Calculated properties

Calculations on trigonal Cs8I8O48PoSn7 (space group P3, No. 143) with r2SCANh yield a formation energy per atom of -1.08 eV/atom.

Calculations on CsInC4 (space group P6/mmm) with r2SCAN yield a formation energy per atom of -0.12 eV/atom.

Calculations on copper molybdate-III (space group P-1, No. 2) with r2SCAN+U yield a formation energy per atom of -1.56 eV/atom. As measured, it has a formation enthalpy of -225 kcal/mol (298 K).

With r2SCANh, we obtain for triclinic As31Ge8Si8TlZn16 (space group P1, No. 1) a formation energy per atom of -0.23 eV/atom.

With HSE06, we obtain for monoclinic Be2F6Mg (space group C2, No. 5) a formation energy per atom of -3.47 eV/atom.

With HSE06, we obtain for monoclinic ordered Hf0.5Zr0.5Te0.5Se1.5 (space group C2/m, No. 12) a formation energy per atom of -1.42 eV/atom.

With r2SCAN, we obtain for orthorhombic BrMg2P (space group Pna21, No. 33) a formation energy per atom of -0.99 eV/atom.

With r2SCAN+rVV10, we obtain for orthorhombic Cr5MoO24Sc4 (space group P21212, No. 18) a formation energy per atom of -2.47 eV/atom.

Calculations on trigonal Ni8O7 (space group P-3m1, No. 164) with r2SCAN yield a formation energy per atom of -1.04 eV/atom.

With r2SCAN, we obtain for tetragonal Ga2IrRh (space group P4/mmm, No. 123) a formation energy per atom of -0.57 eV/atom.

With r2SCAN, we obtain for orthorhombic F7GaZr (space group Cmme, No. 67) a formation energy per atom of -3.51 eV/atom.

With r2SCAN+rVV10, we obtain for monoclinic AsBi3Te3 (space group P21/m, No. 11) a formation energy per atom of -0.13 eV/atom.

With r2SCAN, we obtain for trigonal Au5C4Ta6 (space group P3m1, No. 156) a formation energy per atom of -0.48 eV/atom.

With r2SCAN, we obtain for hexagonal B24Nb10TiV (space group P-6m2, No. 187) a formation energy per atom of -0.78 eV/atom.

Calculations on hexagonal K2Sc6Te9 (space group P63/mcm, No. 193) with r2SCAN+rVV10 yield a formation energy per atom of -1.44 eV/atom.

Calculations on triclinic As6Cs2Te (space group P-1, No. 2) with r2SCAN+rVV10 yield a formation energy per atom of -0.37 eV/atom.

With r2SCAN+rVV10, we obtain for orthorhombic AsInSe2Zn2 (space group Imm2, No. 44) a formation energy per atom of -0.63 eV/atom.

Calculations on orthorhombic Cs2CuSbSe4 (space group Fddd, No. 70) with HSE06 yield a formation energy per atom of -0.72 eV/atom.

Calculations on hexagonal B3C13Rb2 (space group P6/mmm, No. 191) with r2SCAN yield a formation energy per atom of -0.11 eV/atom.

Calculations on monoclinic sodium cuprate(III) (NaCuO2) (space group C2/m, No. 12) with PBEsol yield a formation energy per atom of -1.01 eV/atom.

Calculations on Rb7AgCrMo7Sb8O48 (space group Cm) with r2SCAN yield a formation energy per atom of -1.88 eV/atom.

Calculations on orthorhombic O4ScSrY (space group Pnma, No. 62) with r2SCAN yield a formation energy per atom of -3.61 eV/atom.

With r2SCAN+rVV10, we obtain for rhombohedral vanadium disulfide (VS2) (space group R3, No. 146) a formation energy per atom of -1.03 eV/atom.

With r2SCAN+rVV10, we obtain for KZr4Cu2Si4P2Se2F (space group I4/mmm) a formation energy per atom of -1.20 eV/atom.